First-principles data

Within r2SCAN+rVV10, Rb2FeSe2O6 (R-3m) is found to have a maximum local spin moment of 3.598 μ_B. A (10-10)-oriented surface of CoPdSb₂ (No. 164) (17.1 Å film) was studied in rev-vdW-DF2, where its vacuum work function equals 4.80 eV. Cs₂HfBrCl₄I (No. 107) was studied in r²SCAN, where its D_calc equals 4.137 g cm⁻³, its mean nearest-neighbour (NN) spacing equals 2.811 Å, its cell length a equals 7.768 Å, its c lattice constant equals 10.55 Å, its ⟨dNN⟩ for Br equals 2.610 Å and its ⟨dNN⟩ for Cl equals 2.443 Å. MnAu₆Ag₂ (No. 12) was studied in GGA-PBEsol, where its magnetic moment equals 0.47 Bohr magnetons per atom. BaI₂O₆ (No. 15) was studied in HSE, where its cell length a equals 12.45 Å, its lattice parameter b equals 8.369 Å and its c lattice constant equals 8.344 Å. Within SCAN+rVV10, MgSn₃PbSe₅ (No. 8) (remark: doubtful: it includes the strain energy of another functional's geometry) is found to have a mixing enthalpy with respect to C2/m MgPb₄Se₅ and C2/m MgSn₄Se₅ of -0.247 meV/atom. An indium-for-tin substitution (In_Sn) (site 2 of 2) in Ca₉Sn₃O₂ (No. 164) (1 in 6) was studied in r²SCAN, where its cell length a equals 6.911 Å, its c lattice constant equals 8.481 Å, its ⟨d⟩ from the doped site to its 12 NNs equals 3.465 Å and its relative change in mean atomic volume equals 0.588 %. Rb₂CdCl₂Br₂ (No. 139) was studied in r²SCAN, where its ΔHf equals -1.83 eV atom⁻¹.